## Hf at the Σ9 (221)[1-10] symmetric tilt grain boundary in fcc Cu, substituting on the most compressed Cu site, one solute atom per 0.77 nm²
r2SCAN meta-GGA results
remark: this method missed its lab check
segregation energy from a substitutional site in bulk Cu (negative if bound): 0.03 eV